First-principles data

crystal, case, method, remark, mean interatomic distance of bonded Cu–Ta pairs linking added atoms and substrate [Å]
fcc Cu(111) under a thin melt-quenched Ta layer, "layer of 26 atoms per nm², mean of 2 samples, 89 Å² surface cell", r2SCAN, a learned potential made the layer, 2.84